Computed values

Task: estimate the r²SCAN+rVV10 result for the (100) surface of CaMgSnS4 (P4122).
Answer: surface energy 0.63 J/m2

Task: estimate the r²SCAN result for the (011̄8) surface of Sc₂HfWOs₄ intermetallic (R3̄m, #166).
Answer: surface energy 2.74 J/m2

Q: What does r²SCAN give for the (110) surface of Ni₇CuSi₁₆ (nickel copper silicide) (Fm3̄m, #225) (spin polarization neglected)?
A: The surface energy is 1.16 J/m2.

Q: What does r²SCAN+rVV10 give for ordered In₀.₅Al₀.₅Te(100) surface (I4/mcm, #140)?
A: The surface energy is 0.29 J/m2.

Q: What does r²SCAN give for the (210) surface of Li₂Te₂O₅ (lithium ditellurite) (Pbcn, #60)?
A: The surface energy is 0.25 J/m2.

Q: What does r²SCAN+rVV10 give for ordered Sn₀.₅Si₀.₅I₄(221) surface (P2₁3, #198)?
A: The surface energy is 0.12 J/m2.

Task: estimate the r²SCAN+rVV10 result for AsS₃(110) surface (I2₁3, #199).
Answer: surface energy 0.46 J/m2

Q: What does r²SCAN+rVV10 give for ordered In₀.₅Ga₀.₅As(311) surface (F4̄3m, #216)?
A: The surface energy is 0.88 J/m2.

Task: estimate the r²SCAN+U result for the (010) surface of CuMg6Ni11O18 (P-1).
Answer: surface energy 1.36 J/m2

Q: What does r²SCAN+rVV10 give for the (111) surface of La₃IrC₄ (lanthanum iridium carbide) (C2/m, #12)?
A: The surface energy is 1.05 J/m2.

Q: What does r²SCAN give for the (0001) surface of Rb₂Sc₆S₉ (rubidium scandium sulfide) (P3̄1m, #162)?
A: The surface energy is 0.19 J/m2.

Q: What does r²SCAN+rVV10 give for the (112̄2) surface of BaHgO₂ (barium mercury oxide) (P6₃/mcm, #193)?
A: The surface energy is 0.57 J/m2.

Task: estimate the r²SCAN result for the (010) surface of NaCoMnO₄ (sodium cobalt manganese oxide) (Pmmn, #59).
Answer: surface energy 0.71 J/m2

Q: What does r²SCAN give for the (101) surface of W₄BeB₄ (tungsten beryllium boride) (Cmcm, #63)?
A: The surface energy is 2.45 J/m2.

Task: estimate the GGA-PBEsol result for the (011) surface of NaBa2Y3Ag3Te9 (Cmcm).
Answer: surface energy 0.37 J/m2

Q: What does r²SCAN+rVV10 give for the (02-1) surface of Cs12Ag5BiCuV5Te24 (P1)?
A: The surface energy is 0.23 J/m2.

Task: estimate the r²SCAN+rVV10 result for the (010) surface of LaCu₃ intermetallic (Cmcm, #63).
Answer: surface energy 0.81 J/m2

Q: What does r²SCAN give for the (110) surface of PrNiGe₂ (praseodymium nickel germanide) (Cmcm, #63) (spin polarization neglected)?
A: The surface energy is 1.21 J/m2.

Q: What does r²SCAN+rVV10 give for the (210) surface of HfTa₃ intermetallic (Fm3̄m, #225)?
A: The surface energy is 2.68 J/m2.

Q: What does r²SCAN give for the (210) surface of Ag₃VO₄ (silver orthovanadate) (P4̄3n, #218) (remark: may be polar)?
A: The surface energy is 0.63 J/m2.

Task: estimate the r²SCAN+rVV10 result for the (212) surface of TiZnGa2 (P4/mmm).
Answer: surface energy 1.66 J/m2

Task: estimate the r²SCAN+rVV10 result for the (100) surface of NdAgCl4 (P4/nbm).
Answer: surface energy 0.43 J/m2

Task: estimate the r²SCAN result for Hf₃GeSi₅(011) surface (Cmcm, #63).
Answer: surface energy 1.41 J/m2

Q: What does r²SCAN give for the (001) surface of MoIrPt₇ intermetallic (Fmm2, #42)?
A: The surface energy is 1.96 J/m2.